MACE-MPA-0 (machine-learned potential) gives neutral interstitial B (B(i)) in LiPt6Zn (No. 123) (32-atom cell, chemical potentials of the pure elements) an energy of formation of 0.2 eV.

PBE+D3(BJ) gives a neutral vacant Se site (Va(Se)) (site 5 of 6) in HfTaSe3Te (No. 6) (24-atom cell, chemical potentials of the pure elements) an energy of formation of 3.3 eV.

DFT (PBEsol) predicts that a neutral vacant Ga site (Va(Ga)) (site 1 of 2) in beta-gallium(III) selenide (in the selenium-rich limit, using a cell of 30 atoms) has an energy of formation of 1.5 eV.

PET-MAD-S 1.6 (machine-learned potential) predicts that a neutral vacant Si site (Va(Si)) (next to 2 Si, 3 Ti and 4 Zr) in ordered Zr0.5Ti0.5Si (No. 11) (32-atom cell, chemical potentials of the pure elements) has an energy of formation of 2.4 eV.

DFT (PBE) predicts that neutral antisite C on the Si sublattice (C(Si)) (next to 2 C) in Si4C3Ge (No. 115) (32-atom cell, chemical potentials of the pure elements) (remark: doubtful: it includes the strain energy of another functional's geometry) has an energy of formation of 1.2 eV.

PET-OMat-S (machine-learned potential) gives a neutral vacant Mo site (Va(Mo)) in TaMoC2 (No. 187) (36-atom cell, chemical potentials of the pure elements) an energy of formation of 6.4 eV.

DFT (PBE) gives a neutral vacant N site (Va(N)) in B1 zirconium nitride (in the zirconium-rich limit, using a cell of 32 atoms) an energy of formation of -0.4 eV.

PW91 predicts that a neutral O interstitial in Si (R-3m) (under -2% of biaxial strain in the (111) plane, 32-atom cell, from the pure elements) (remark: doubtful: it includes the strain energy of another functional's geometry) has an energy of formation of -2.3 eV.

DFT (PBEsol) gives a neutral vacant In site (Va(In)) (4-fold site) in CuIn5Se8 (No. 216) (28-atom cell, chemical potentials of the pure elements) an energy of formation of 2.8 eV.

SCAN gives a neutral vacant C site (Va(C)) in NaCl-type hafnium carbide (in the hafnium-rich limit, using a cell of 32 atoms) (remark: doubtful: it includes the strain energy of another functional's geometry) an energy of formation of -0.6 eV.

PET-OMat-S (machine-learned potential) predicts that a neutral Se vacancy (next to 1 Ga and 3 Li) in LiGaSe2 (R3m) (28-atom cell, from the pure elements) has an energy of formation of 1.1 eV.

DFT-LDA gives a neutral native Zr interstitial (Zr(i)) in zirconium trichloride (ZrCl3) (No. 193) (in the zirconium-rich limit, using a cell of 24 atoms) (remark: doubtful: it includes the strain energy of another functional's geometry) an energy of formation of 1.1 eV.

DFT (PBEsol) gives neutral antisite Ga on the Lu sublattice (Ga(Lu)) in Lu2AlGaB8 (No. 38) (24-atom cell, chemical potentials of the pure elements) an energy of formation of 4.8 eV.

r2SCAN+D3(BJ) gives neutral interstitial O (O(i)) in SnGeSi (No. 156) (24-atom cell, chemical potentials of the pure elements) an energy of formation of -2.1 eV.

revPBE+D3(BJ) predicts that a neutral Mg interstitial in MgSi2 (R-3m) (48-atom cell, Mg-rich) (remark: doubtful: it includes the strain energy of another functional's geometry) has an energy of formation of 1.6 eV.

DFT (PBEsol) gives a neutral Li vacancy (site 1 of 2) in Li4GeO4 (Cmcm) (36-atom cell, from the pure elements) an energy of formation of 4.3 eV.